Simulation summary

* rebonded SB steps on clean Si(001)-(2×1), reaction AsH2C(CH3)3(g) → AsHC(CH3)3* + H* (dissociative adsorption) at two neighbouring rebonded atoms at a step's foot (bare Si and bare Si), 4.73 nm² cell: r2SCAN+rVV10 (remark: this method missed its lab check on barriers; a structure isn't fully relaxed; the steps were kept buckled, though a level form with spins is lower in some methods) reverse reaction barrier 1.40 eV